Compound & Symmetry & System & Method & Remark & Result \\
\hline
gaseous B(allyl)Me2 & - & name: (allyl)dimethylborane & ωB97M-V//ωB97X-D3(BJ) & - & change in the cation's energy on relaxing from the neutral's geometry -0.55 eV \\
tetragonal barium titanate & P4mm & cobalt-on-titanium substitution (Co_{Ti}) & DD-RSH-CAM & the perfect host is probably unstable at 0 K; a further charge may be stable; this method missed its lab check & lowest stable charge -3 e \\
AlCl3 on pristine rutile-type TiO2(110) & - & molecular adsorbate, areal density 0.87 nm⁻² & HSE06-D3//r2SCAN+rVV10 & not checked against measurements; depends on the slab's thickness & adsorption energy (against half a free Al2Cl6 molecule) -2.12 eV \\
fluorine adatom layer on the silicon-terminated NbSi2(10-12) surface & - & lateral cell area: 1.53 nm² & rev-vdW-DF2 & not checked against measurements; the surface itself rearranges; lies above a mixture of thinner and denser layers in rev-vdW-DF2 & mean formation energy per adsorbate (5.9 per nm², against F2(g)) -3.97 eV \\